Mg2B2O5 (space group P-1) was studied in PET-MAD corrected by r2SCAN, by classical dynamics at 300 K, where its linear thermal expansion coefficient at 300 K from molecular dynamics with a DFT-corrected potential equals 11.9 ppm/K. Within PET-MAD corrected by r2SCAN, by classical dynamics at 300 K, LiAlSi2O6 (space group No. 72) (temperature: 1200) is found to have a linear thermal expansion coefficient at 300 K from molecular dynamics with a DFT-corrected potential of 9.8 ppm/K. RbPaO3 (space group Pm-3m) (temperature: 1200) was studied in PET-MAD corrected by r2SCAN, by classical dynamics at 300 K, where its linear thermal expansion coefficient at 300 K from molecular dynamics with a DFT-corrected potential equals 6.2 ppm/K. NaCl-type praseodymium nitride was studied in PET-OMat corrected by r2SCAN, by classical dynamics at 300 K, where its linear thermal expansion coefficient at 300 K from molecular dynamics with a DFT-corrected potential equals 10.3 ppm/K. Within PET-MAD corrected by r2SCAN, by classical dynamics at 300 K, BeSiO3 (space group No. 39) (temperature: 1200) is found to have a linear thermal expansion coefficient at 300 K from molecular dynamics with a DFT-corrected potential of 7.8 ppm/K. Within PET-MAD corrected by r2SCAN, by classical dynamics at 300 K, CuNbO3 (space group No. 12) (temperature: 1200) is found to have a linear thermal expansion coefficient at 300 K from molecular dynamics with a DFT-corrected potential of 0.9 ppm/K. Within PET-OMat corrected by r2SCAN, by classical dynamics at 300 K, UTiO5 (space group No. 15) (temperature: 1200) is found to have a linear thermal expansion coefficient at 300 K from molecular dynamics with a DFT-corrected potential of 6.7 ppm/K.